First-principles data

We ran r²SCAN on a neutral V vacancy in ScVF6 in Fm-3m (32-atom cell) (remark: doubtful: the run may have ended in a false, metastable or unconverged electronic or spin state) and found that its density of states within about 0.4 eV of the Fermi level is 0.474 states/eV per atom and its spin polarisation near the Fermi level is 64.90 %.

When a neutral Mo vacancy (next to 1 Al, 10 Mo and 3 Ti) in TiMo6Al in C2/m (24-atom cell) is calculated with GGA-PBEsol, the density of states within about 0.4 eV of the Fermi level is 0.848 states/eV per atom.

We ran HSE12s on Si-site Cr (Cr_Si) (9-fold site) in platinum silicide Pt2Si in P31m (1 of 9 replaced) and found that its density of states within about 0.4 eV of the Fermi level is 0.204 states/eV per atom, its spin polarisation near the Fermi level is 8.31 %, its net spin moment of the cell is 3.267 μB and its largest spin moment on one atom is 3.223 μB.

We ran r²SCAN-L on Si-site Bi (Bi_Si) (next to 2 Co and 2 Ni) in cobalt nickel silicide Co3NiSi8 in P4/mmm (1 of 32 replaced) and found that its density of states within about 0.4 eV of the Fermi level is 0.274 states/eV per atom.

When N substituting for O (4-fold site) in NiCu3O6 in Cmmm (1 in 18) is calculated with HSE (remark: doubtful: the cell's symmetry or starting geometry may have kept it from a lower structure), the density of states within about 0.4 eV of the Fermi level is 0.041 states/eV per atom, the spin polarisation near the Fermi level is -6.70 %, the net spin moment of the cell is 10 μB and the largest spin moment on one atom is 1.063 μB.

When In-site Sn (Sn_In) (4-fold site) in magnesium manganese indium sulfide MgMnIn4S8 in R3m (1 of 8 replaced) is calculated with r²SCAN (remark: not the ground state), the density of states within about 0.4 eV of the Fermi level is 0.090 states/eV per atom, the spin polarisation near the Fermi level is 44.22 %, the net spin moment of the cell is 9.061 μB and the largest spin moment on one atom is 4.376 μB.

When Co-site Zn (Zn_Co) in Sc-Nb-Co compound ScNbCo4 in F-43m (1 of 16 replaced) is calculated with optB86b-vdW, the density of states within about 0.4 eV of the Fermi level is 1.286 states/eV per atom.

We ran HSE06+D3(BJ) on TaWS3Se in P1 (remark: doubtful: the cells may differ in a second way, such as a distortion that only some of them made, so their differences needn't come from the stated change) and found that its density of states within about 0.4 eV of the Fermi level is 0.299 states/eV per atom.

When neutral antisite Sb on the Mg sublattice (Sb_Mg) (site 1 of 3) in barium magnesium tin antimonide Ba2Mg4Sn3Sb in P-4m2 (40 atoms/cell) is calculated with GGA-PBEsol (remark: doubtful), the density of states within about 0.4 eV of the Fermi level is 0.224 states/eV per atom.

We ran r²SCAN on Zr-site Hf (Hf_Zr) (site 2 of 2) in zirconium titanium nitride Zr4TiN5 in R-3m (8.33% Hf doping) and found that its density of states within about 0.4 eV of the Fermi level is 0.349 states/eV per atom.

We ran HSE on a neutral vacant Hf site (Va_Hf) in yttrium hafnium zirconium nitride Y2HfZrN4 in P2/m (64 atoms/cell) (remark: doubtful) and found that its density of states within about 0.4 eV of the Fermi level is 0.137 states/eV per atom.

When Rh-site Na (Na_Rh) in CsCl-type RhIn (1 of 16 replaced) is calculated with LDA, the density of states within about 0.4 eV of the Fermi level is 0.489 states/eV per atom.

When Pd-site Mo (Mo_Pd) in Ta-Pd compound TaPd in P4/nmm (1 of 16 replaced) is calculated with GGA-PBEsol, the density of states within about 0.4 eV of the Fermi level is 0.600 states/eV per atom.

When WInO4 in P21/c is calculated with v2-sregTM, the density of states within about 0.4 eV of the Fermi level is 0.407 states/eV per atom.

We ran LDA on neutral antisite Ni on the Pd sublattice (Ni_Pd) in Sc-Pd-Ni compound ScPdNi4 in F-43m (24 atoms/cell) and found that its density of states within about 0.4 eV of the Fermi level is 1.421 states/eV per atom.

When neutral interstitial C (C_i) in La-Sc-Ni-Sn compound LaScNi2Sn2 in C2/m (24 atoms/cell) is calculated with r²SCAN+rVV10, the density of states within about 0.4 eV of the Fermi level is 0.525 states/eV per atom.

We ran LDA on Te-site Cl (Cl_Te) (site 3 of 6) in WMoSTe3 in Pm (1 of 12 replaced) and found that its density of states within about 0.4 eV of the Fermi level is 0.347 states/eV per atom.

We ran GGA-PBEsol on neutral antisite Se on the Sn sublattice (Se_Sn) in yttrium indium tin selenide YIn2SnSe4 in P2/m (32 atoms/cell) (remark: doubtful: the cell's symmetry or starting geometry may have kept it from a lower structure) and found that its density of states within about 0.4 eV of the Fermi level is 0.276 states/eV per atom.

When Ag substituting for Rh in HfRh4Zn2Al in P4/mmm (1 in 16) is calculated with BEEF-vdW, the density of states within about 0.4 eV of the Fermi level is 0.234 states/eV per atom.

When Ta-site W (W_Ta) in Ta-Co compound TaCo2 in Fd-3m (1 of 8 replaced) is calculated with LDA, the density of states within about 0.4 eV of the Fermi level is 1.452 states/eV per atom, the spin polarisation near the Fermi level is -5.04 % and the largest spin moment on one atom is 0.191 μB.

We ran HSE on Ta5CN4 in P-6m2 and found that its density of states within about 0.4 eV of the Fermi level is 0.229 states/eV per atom.

When In substituting for Fe in Co2FeSi in Fm-3m (1 in 8) is calculated with GGA-PBEsol, the density of states within about 0.4 eV of the Fermi level is 0.989 states/eV per atom, the spin polarisation near the Fermi level is -61.69 %, the net spin moment of the cell is 38.61 μB and the largest spin moment on one atom is 2.773 μB.

When SrLaIr in P3m1 is calculated with HSE, the density of states within about 0.4 eV of the Fermi level is 0.418 states/eV per atom.

When Co-site Ta (Ta_Co) in Heusler TiCo2Al in Fm-3m (25% Ta doping) is calculated with HSE, the density of states within about 0.4 eV of the Fermi level is 0.461 states/eV per atom, the spin polarisation near the Fermi level is 1.24 %, the net spin moment of the cell is 4.475 μB and the largest spin moment on one atom is 2.144 μB.